Computed values

PET-OMat-S (machine-learned potential) gives Sb substituting for S (site 1 of 3) in Pb₃Sn₂S₅ (C2/m) (site fraction 1/15) a substitution energy E_sub of 1.53 eV.